Slip by 1/2[110] on the (001) plane in zirconium nitride ZrN (Fm-3m, cubic) was studied in r2SCAN (remark: not checked against measurements), where its γ_usf with in-plane atomic positions held fixed and relaxation along the plane normal equals 2595 mJ/m², its fraction of the full slip at which the generalized stacking fault energy peaks, relaxed only along the normal equals 0.5 and its ideal shear strength (atoms relaxed only normal to the slip plane) equals 30.20 GPa.

Hf in place of one Al atom in the top plane of the Al-terminated γ-TiAl(110) surface (indices of the four-atom cell) was studied in BEEF-vdW on rescaled rev-vdW-DF2 geometries (remark: the same calculation in rev-vdW-DF2 missed its lab check on pure metals), where its ΔE_sub (Hf from Hf(s), Al to Al(s)) equals 1.07 eV and its impurity segregation energy, E(this site) − E(same site type 5.5 Å deep) equals -0.36 eV.

A Zn atom (bonded to 4 O; 2.69 Å from the defect) at interstitial H (charge +1; as a hydroxyl; nearest metals Ga at 2.4 Å, Zn at 2.7 Å, Zn at 2.9 Å, Zn at 2.9 Å and Ga at 3.1 Å) in amorphous InGaZnO4 of low density (5.24 g/cm³) was studied in LAK on r²SCAN geometries (remark: such values missed their lab check; a learned potential made the glass), where its ⁶⁷Zn NMR quadrupolar coupling parameter C_Q equals 30.9 MHz.

the reaction Ru(C6H6)(chd)* → Ru(cyclo[CCHCHCHCHCH])(chd)* + H* on Ru(0001) precovered with 1.3 chd per nm² (1.59 nm² cell, chd: 1,3-cyclohexadiene) was studied in optB88-vdW//rev-vdW-DF2 (remark: the same calculation in rev-vdW-DF2 missed its lab check on clean surfaces' barriers; the search may have missed a lower arrangement of the layer), where its transition-state energy relative to the adsorbed reactant equals 0.60 eV and its ΔΔE_TS (covered − clean, each vs. gas phase) equals 0.33 eV.